DFT results

B absorbed interstitially just under the (110) surface of Nb, energetically most favourable site up to 2.15 Å into the slab, at 1.6 B atoms per square nanometre | rev-vdW-DF2 | vibrational frequency of B in the fixed host (lowest of three modes): 525 cm⁻¹ | vibrational frequency of B in the fixed host (middle of three modes): 533 cm⁻¹ | vibrational frequency of B in the fixed host (highest of three modes): 716 cm⁻¹